Simulation summary

Task: estimate the r2SCAN result for the (010) surface plane of LaNi₄Si [#65] (spin-unpolarized).
Answer: surface energy γ 1.71 J/m2

Q: What does PBEsol give for the (20-21) surface of Li24CuZn7P4 [P3m1]?
A: The surface energy γ is 0.77 J/m2.

Task: estimate the r2SCAN result for the (11-2) surface plane of La₂Y₃TaWO₁₂ [#5].
Answer: surface energy γ 0.96 J/m2

Q: What does r2SCAN give for the (101) surface plane of V₆ReFe [#139]?
A: The surface energy γ is 2.99 J/m2.